Computed values

IrNiCuAl (F4̄3m, No. 216)
functional: HISS
electronic density of states near the Fermi level (within about 0.2 eV): 0.288 states/eV per atom
mean Fermi velocity ⟨v_F⟩: 7.083 10⁵ m/s
G_VRH: 79.77 GPa
polycrystalline Young's modulus (Hill): 213.3 GPa
c11: 270.4 GPa
c12: 192.6 GPa